DFT results

TaMo3S5Se3 [Pm] by r2SCAN+rVV10 -> average DOS within approximately ±0.4 eV of the Fermi level 0.215 states/eV per atom
Hf2CN [P2/m], H substituting for N (site 1 of 2), 1 in 6 by LDA -> average DOS within approximately ±0.4 eV of the Fermi level 0.225 states/eV per atom